Simulation summary

formula  symmetry  functional  remark  alloy formation enthalpy from the R3m parent compounds GaSe and GaTe [meV atom⁻¹]
ordered GaTe<sub>0.5</sub>Se<sub>0.5</sub>  #6  HSE06+D3(BJ)  doubtful: it includes the strain energy of another functional's geometry  15.37